Calculated properties

Sb2Te2S in P2_1/m by HSE → calculated band gap 0.88 eV